First-principles data

Crystal; Symmetry; System; Theory; Calculated band gap [eV]
tetragonal Si2WZr2(1 0 0) slab; P4/mbm; 10.0 Å film; hybrid DFT (HSE06); 0.00
ScTaS4; P2/m; -; r2SCAN+D3(BJ); 0.29
Nb2C; -; (010) film, about 8 Å thick, with Ti for the outermost Nb; hybrid DFT (HSE06); 0.00
orthorhombic BiGaSr(1 1 0) slab; Pnma; 8.4 Å film; hybrid DFT (HSE06); 0.00